- Nb7Ni (R-3m, #166), +1% [11-20] uniaxial strain, lateral dimensions fixed: hybrid DFT (HSE06) calculated electronic band gap 0.0 eV